DFT results

crystal  space group  case  functional  remark  log₁₀ cv for 50% Cl trapping at 100 °C (cv in vacancies per host atom)  log₁₀ cv for 50% Cl trapping at 400 °C (cv in vacancies per host atom)  log₁₀ cv for 50% Cl trapping at 800 °C (cv in vacancies per host atom)
Ti₂CN  I4₁/amd, no. 141  V_N–Cl complex  PBEsol on rescaled r2SCAN geometries  not checked against measurements; the lowest interstitial has a host atom off its site, which may take a high barrier to reach; in the undisturbed crystal it would dissolve less, bind to vacancies much more strongly and perhaps move faster; the small cell strains the interstitial, raising its energy  -73.6  -40.6  -25.4